Simulation summary

crystal	system	method	remark	result
perovskite (SrHfO<sub>3</sub>)_8 containing 6 substitutional Sn at Hf positions	one quasi-random cell, stress-free, space group P-1	HSE06 on r2SCAN+rVV10 geometries	not checked against measurements	calculated band gap 4.33 eV
a-InZnO (In:Zn = 2:1)	Zn atom (bonded to 4 O; to 5 O without the defect; 3.71 Å from the defect) at an O vacancy holding one H (charge +1; as H on metal; the missing O was bonded to 4 In; nearest metals In at 2.1 Å, In at 2.2 Å, In at 2.4 Å, In at 2.8 Å and Zn at 3.7 Å)	HSE06 on r2SCAN geometries	such values missed their lab check; a learned potential made the glass; the structure isn't a minimum in HSE06	quadrupole coupling C_Q of ⁶⁷Zn 31.0 MHz